[DD-PBE0 on HSE06 geometries] wurtzite aluminum nitride, Sc replacing Al paired with the H interstitial, charge 0, spin 1/2, about Cs symmetry, nucleus: N with 4 Al at 1.88 to 1.91 Å, 2.33 Å from the atom with the most spin (remark: this charge is never the stable one): ¹⁴N Fermi contact hyperfine constant = 7.47 MHz, nitrogen-14 anisotropic hyperfine parameter (A∥ − a)/2 = 3.05 MHz, ¹⁴N NQCC = 0.07 MHz, net unpaired spin inside the atomic Voronoi polyhedron = 0.054 electrons
[PBEsol on HSE06 geometries] sinoite (disilicon dinitride oxide), Co replacing Si, charge -2, spin 3/2, about C1 symmetry, nucleus: N with 2 Si at 1.65 Å and 1 Co at 1.96 Å, 1.96 Å from the atom with the most spin, the lower in isotropic coupling's size of 2 such: ¹⁴N Fermi contact hyperfine constant = 5.49 MHz, nitrogen-14 anisotropic hyperfine parameter (A∥ − a)/2 = 0.97 MHz, net unpaired spin inside the atomic Voronoi polyhedron = 0.094 electrons
[r2SCAN on HSE06 geometries] β-Si3N4 (space group P63/m), Ge on Si's site next to P on Si's site, charge 0, spin 1/2, about C1 symmetry, nucleus: N with 2 Si at 1.70 to 1.71 Å and 1 Ge at 1.86 Å, 1.86 Å from the atom with the most spin (remark: this charge is never the stable one; in a test radical the isotropic part was over 25% off the all-electron value): ¹⁴N Fermi contact hyperfine constant = 16.8 MHz, nitrogen-14 anisotropic hyperfine parameter (A∥ − a)/2 = 1.44 MHz
[r2SCAN on HSE06 geometries] hexagonal boron nitride, C replacing N paired with Si replacing B, at the measured lattice, charge +1, spin 1/2, about Cs symmetry, nucleus: N with 3 B at 1.43 to 1.46 Å, 3.21 Å from the atom with the most spin, mean of 2 alike (remark: in a test radical the isotropic part was over 25% off the all-electron value): ¹⁴N Fermi contact hyperfine constant = 2.07 MHz, nitrogen-14 anisotropic hyperfine parameter (A∥ − a)/2 = 1.02 MHz
[HSE06] wurtzite gallium(III) nitride (space group P6₃mc), Ca replacing Ga paired with Cd replacing Ga, charge -1, spin 1/2, about Cs symmetry, nucleus: N with 4 Ga at 1.93 to 1.96 Å, 2.91 Å from the atom with the most spin, mean of 2 alike: ¹⁴N Fermi contact hyperfine constant = 2.81 MHz, nitrogen-14 anisotropic hyperfine parameter (A∥ − a)/2 = 2.19 MHz, ¹⁴N NQCC = 0.29 MHz, asymmetry parameter η = 0.63, net unpaired spin inside the atomic Voronoi polyhedron = 0.037 electrons, l = 0 projected spin population in the atom's PAW sphere = 0.002 electrons
[PBEsol on HSE06 geometries] monoclinic zirconium oxide (space group P2₁/c), N replacing O paired with Sc replacing Zr, charge +1, spin 1/2, on the O site with 3 Zr at a mean 2.09 Å, about C1 symmetry, nucleus: N with 1 O at 1.38 Å, 1 Sc at 2.13 Å and 1 Zr at 2.25 Å, part of the defect and with the most spin: ¹⁴N Fermi contact hyperfine constant = 20.3 MHz, nitrogen-14 anisotropic hyperfine parameter (A∥ − a)/2 = 35.7 MHz, ¹⁴N NQCC = -6.68 MHz, net unpaired spin inside the atomic Voronoi polyhedron = 0.712 electrons
[PBEsol on HSE06 geometries] C (space group Fd-3m), N on C's site next to Sn on C's site, charge 0, spin 1/2, about Cs symmetry, nucleus: N with 2 C at 1.41 Å and 1 Sn at 1.85 Å, part of the defect, 2.01 Å from the atom with the most spin: ¹⁴N Fermi contact hyperfine constant = 123 MHz, nitrogen-14 anisotropic hyperfine parameter (A∥ − a)/2 = 9.54 MHz, ¹⁴N NQCC = 3.68 MHz, net unpaired spin inside the atomic Voronoi polyhedron = 0.191 electrons